Tl2PtBrCl3 (Amm2) was studied in r2SCAN+rVV10, where its a-axis hole mass mh,a equals 0.45 m_e, its hole mass along the b-axis equals 0.69 m_e and its hole mass parallel to the c-axis equals 0.85 m_e.

Within r2SCAN+rVV10, As2Ca2Mg (Cmc2_1) is found to have a hole mass parallel to the c-axis of 0.58 m_e, a hole mass along the b-axis of 0.86 m_e and an a-axis hole mass mh,a of 1.4 m_e.